First-principles data

According to r²SCAN, TlSbO₃ [R3̄] (lattice fixed to that of KSbO₃) has a nearest-neighbor distance averaged over all atoms of 2.097 Å and an avg. NN distance at the Tl site (6 neighbors) of 2.766 Å.